{"compound": "amorphous In-Zn-O with In:Zn = 1:2", "system": "O atom (bonded to 1 In and 3 Zn; 4.00 Å from the defect) at interstitial H (charge +1; as a hydroxyl; nearest metals Zn at 2.4 Å, Zn at 2.5 Å, Zn at 2.6 Å, Zn at 2.7 Å and In at 2.7 Å)", "method": "HSE06 on r²SCAN geometries", "remark": "such values missed their lab check; a learned potential made the glass", "electric quadrupole coupling constant C_Q of the O-17 nucleus [MHz]": -3.03}
{"compound": "(OH + H)/AlN(101̄0) (one Al-OH bond per top Al, one N-H bond per top N)", "system": "surface O atom (bonded to H and Al, and to Hf of the adsorbate; accepting an H bond from N, donating an H bond to O; level with the adsorbate-free surface's top heavy atom) beside reacted Hf(NMe2)4 (split into C6H18HfN3 (on O) and C2H7N (with H from the slab, with no bond to the surface)), coverage 1.08 per nm²", "method": "r²SCAN ΔSCF on r²SCAN+rVV10 geometries", "remark": "its lab check passed, but had no case like this; the surface is metastable, as it has a lower form; other products may be lower", "O 1s core-level binding energy (CLBE, from the surface's pre-adsorption vacuum level, aligned to one measured peak) [eV]": 536.58}
{"compound": "amorphous Si2N2O with 1.7 NH2, 3.4 OH and 3.4 NH per nm²", "system": "reaction NH2* + H2O → OH* + NH3 (surface group's replacement), 1.18 nm² cell", "method": "rev-vdW-DF2//r²SCAN+rVV10", "remark": "not checked against measurements; one patch of a glass that a learned potential made", "energy of adsorption of the unreacted species (exothermic taken as negative) [eV]": -0.83, "reaction energy at the best site found, after byproduct desorption and relative to the separated reactants [eV]": -0.45}
{"compound": "CH₂CNH(ads) → CH₂CN(ads) + H(ads) on RuAl(110) with mixed Al/Ru termination", "method": "harmonic transition-state theory on r²SCAN+rVV10//rev-vdW-DF2", "remark": "the same calculation in rev-vdW-DF2 missed its lab check on barriers; the slab's lower magnetic state isn't used", "base-10 logarithm of the forward reaction rate constant in s⁻¹ at 200 °C": 0.9, "base-10 logarithm of the forward reaction rate constant in s⁻¹ at 300 °C": 3.1, "base-10 logarithm of the forward reaction rate constant in s⁻¹ at 400 °C": 4.7, "log10 of the backward rate constant in site⁻¹ s⁻¹ at 300 °C and unit coverages": 0.1, "log10 of the reactive sticking coefficient at 300 °C": 0.0}
{"compound": "interstitial H close to the interface of Al₂O₃ on the In-terminated (001) surface of InP", "system": "1.5 Å into the InP from interface 2, the lower cation-terminated (001) face of InP against Al2O3, bonded to 1 P at charge +1, bonded to 2 In at charge -1", "method": "TASK", "remark": "one site in one model; the same calculation in HSE06 missed its lab check", "U_eff = E(q+1) + E(q−1) − 2E(q) at q = 0 [eV]": -0.59}
{"compound": "SiH₃SiH₂(ads) on Mo₃Si(110) with Si termination and a precoverage of 14.8 Si/nm²", "system": "1.35 nm² cell", "method": "rev-vdW-DF2", "remark": "the layer has a lower arrangement that the search missed", "shortest bond between an Si atom of the adsorbate and an Si atom of the surface [Å]": 2.36, "d_Si–H of the adsorbed species [Å]": 1.50, "intramolecular Si–Si bond length of the adsorbed species [Å]": 2.35}
{"compound": "amorphous Ga-Zn-O with Ga:Zn = 5:1", "system": "O atom (bonded to 3 Ga; 2.95 Å from the defect) at an O vacancy with one H 3.9 Å away (charge +1; as H on metal; the missing O was bonded to 3 Ga; the metals nearest to the vacant site are Ga at 1.8 Å, Ga at 2.1 Å, Ga at 2.4 Å, Ga at 2.9 Å and Ga at 3.2 Å)", "method": "HSE06 on r²SCAN geometries", "remark": "such values missed their lab check; a learned potential made the glass", "electric quadrupole coupling constant C_Q of the O-17 nucleus [MHz]": 5.67}
{"compound": "an O vacancy holding one H in amorphous In-Y oxide (In:Y = 5:1)", "system": "6 sampled sites that can trap electrons, Fermi level at the conduction band minimum", "method": "DD-PBE0", "remark": "a learned potential made the glass; not checked against measurements", "proportion of sites with a stable charge of +1 [%]": 100}
{"compound": "amorphous In-Ga-Zn oxide (In:Ga:Zn = 3:2:1)", "system": "In atom (bonded to 6 O at 2.10 to 2.34 Å), defect-free, quenched sample 5", "method": "HSE06 on r²SCAN geometries", "remark": "such values missed their lab check, which had only other elements; a learned potential made the glass", "¹¹⁵In C_Q [MHz]": 216}
{"compound": "InGaZnO4", "space_group": "P2/m", "system": "Re on Ga's site, Ga and Zn ordered in rows, charge +1, spin 3/2, about C1 symmetry, nucleus: O with 1 Ga at 1.87 Å, 1 Re at 1.99 Å and 1 Zn at 2.08 Å, 1.99 Å from the atom with the most spin", "method": "r²SCAN on HSE06 geometries", "quadrupolar coupling constant χ of oxygen-17 [MHz]": 5.14, "Voronoi atomic spin population ρ [electrons]": 0.152}
{"compound": "bare Ir(111)", "system": "band of the C-H stretch of CH bonded to two C, Ir and Pt (2 modes per cell) at the reacting site after the step Pt(MeCp)Me3 → C9H15Pt* + H* (Pt(MeCp)Me3 dissociates at a C-H bond of the ring's methyl), 1.0 nm² cell", "method": "rev-vdW-DF2", "remark": "the product may have lower forms", "average bond length for the stretching mode [Å]": 1.094}
{"compound": "zinc-blende InP", "space_group": "F-43m", "system": "Cu on In's site, with the pure elements as reservoirs", "method": "hybrid DFT (HSE06)", "remark": "not checked against measurements", "defect formation energy at mid-gap [eV]": 1.99, "defect charge state q (EF at midgap) [e]": -2, "defect formation energy at the valence band maximum (q = -1) [eV]": 2.73, "defect formation energy at the valence band maximum (q = -2) [eV]": 3.41}